Computed values

Task: estimate the HSE06 result for a lithium-for-palladium substitution in Pd3Au3Ga2 (P-62m, #189) (1 out of 9).
Answer: DOS within ~0.4 eV of EF 0.304 states/eV per atom

Task: estimate the LDA result for a neutral oxygen monovacancy in Ra2ScPtO6 (Fm-3m, #225) (40-atom host supercell).
Answer: DOS within ~0.4 eV of EF 0.543 states/eV per atom

Q: What does r2SCAN give for a silicon-for-gallium substitution (next to 4 Co and 4 Fe) in FeCo3Ga4 (P4/mmm, #123) (1 out of 16)?
A: The DOS within ~0.4 eV of EF is 0.508 states/eV per atom, the DOS spin polarization near EF is -9.60 %, the total spin magnetic moment of the cell is 16.26 Bohr magnetons and the maximum local spin moment is 2.616 Bohr magnetons.

Q: What does PET-MAD-S 1.6 (machine-learned potential) give for a neutral tantalum monovacancy (11-fold site) in Ta5AlSi2 (I4/mcm, #140) (32-atom simulation cell, with respect to the elemental phases)?
A: The E_f is 3.51 eV.